At the EAM (force field) level, Cu7Al3 (C2/m) shows a volume of 12 Å³/atom.